First-principles data

r2SCAN ΔSCF on r2SCAN+rVV10 geometries predicts that a surface W atom (bonded to 2 H, O and 10 W; 1.2 Å below the adsorbate-free surface's top heavy atom) beside the adsorbed product of the step H2 → H* + H* (H2 dissociates at a bond to H) on 0.5 ML O(3-fold hollow)/W(110)-(2×1) (0.88 nm⁻² coverage) (remark: its lab check passed, but had no case like this; the product may have lower forms) has a W 4f7/2 core-level binding energy (CLBE, Fermi-level reference, aligned to one measured peak) of 31.63 eV, a W 4f7/2 BE shift from the substrate signal of 0.24 eV, an initial-state term of ΔEB(W 4f7/2) relative to the substrate line of 0.38 eV and a W 4f7/2 core-level shift from the substrate line (final-state part only) of -0.14 eV.